First-principles data

* amorphous Ti2Y2O7 on 4H-SiC: r²SCAN with hybrid band edges (remark: a learned potential made the glass) hole tunneling barrier 2.38 eV
* iridium trisilicide electrode on amorphous alumina: r²SCAN with HSE06 band edges (remark: a learned potential made the glass; doubtful) barrier height Φ_Bp 4.24 eV
* BePt electrode on amorphous zirconia: r²SCAN with HSE06 band edges (remark: a learned potential made the glass; doubtful) barrier height Φ_Bp 3.75 eV
* Pt3Be electrode on amorphous hafnium silicate: r²SCAN with HSE06 band edges (remark: a learned potential made the glass; doubtful) barrier height Φ_Bp 3.56 eV
* lead iodide monolayer supported on vanadium disulfide: r²SCAN+rVV10 with HSE06 band edges (remark: this method failed a lab check: a barrier's change between two contacts, against spectra) barrier height Φ_Bp 1.28 eV
* Pm-3m NbRh3(110) on Fm-3m PbTe(110): r²SCAN+rVV10 with HSE06 band edges (remark: this method failed a lab check: a barrier's change between two metals on one substrate) barrier height Φ_Bp 0.500 eV
* IrW electrode on amorphous hafnium oxide: r²SCAN with HSE06 band edges (remark: a learned potential made the glass; doubtful) barrier height Φ_Bp 3.62 eV
* Sr on amorphous ZrO2: r²SCAN with HSE06 band edges (remark: a learned potential made the glass; doubtful) barrier height Φ_Bp 4.35 eV